Simulation summary

Within optB88-vdW, a Mg dopant on a Pd site (site 2 of 3) in vysotskite (palladium sulfide) in P4₂/m (site fraction 1/16) (remark: doubtful: it includes the strain energy of another functional's geometry) is found to have an energy of substitution of -1.49 eV.

An In dopant on a Zn site in a sheet of ZnSnS₂ (site fraction 1/8) was studied in MACE-MPA-0+D3(BJ) (machine-learned potential), where its energy of substitution equals 0.20 eV.

Within HSE06, Se substituting for S (site 1 of 2) in Zr6B2CS3 in P-1 (1 in 9) is found to have an energy of substitution of 0.69 eV.

Within r2SCAN, Ru substituting for V in A15 V3Pt in Pm-3n (1 in 24) is found to have an energy of substitution of 0.15 eV.

A Sb dopant on a Hg site in Zn₄HgSeTe₄ in R3m (site fraction 1/4) was studied in PBEsol, where its energy of substitution equals 1.51 eV.

Within PET-OMat-S (machine-learned potential), Sn substituting for S in PtS in P42/mmc (1 in 16) is found to have an energy of substitution of 2.32 eV.

A Lu dopant on an Y site in YLa₄Mg₃ in P4/mmm (site fraction 1/4) was studied in HSE06, where its energy of substitution equals 0.00 eV.

Within HSE06, a Zn dopant on a Zr site in Zr₃O in P6₃22 (site fraction 1/18) is found to have an energy of substitution of 0.97 eV.

Within r2SCAN, a Sn dopant on a Ge site in CuGdGe in P6₃/mmc (site fraction 1/8) (remark: doubtful: it includes the strain energy of another functional's geometry) is found to have an energy of substitution of 0.57 eV.

A Sb dopant on a Ge site (site 2 of 4) in SnGe₂Se₂Te in P3m1 (site fraction 1/12) was studied in r²SCAN+SOC (remark: doubtful: it includes the strain energy of another functional's geometry), where its energy of substitution equals 0.63 eV.

Co substituting for Rh in V6RhPt in Pm-3 (1 in 4) was studied in vdW-DF-cx (remark: doubtful: it includes the strain energy of another functional's geometry), where its energy of substitution equals 0.54 eV.

A Mg dopant on an In site (site 5 of 5) in Al₂In₅N₃As₄ in R3m (site fraction 1/15) was studied in SG4 (remark: doubtful: it includes the strain energy of another functional's geometry), where its energy of substitution equals -0.87 eV.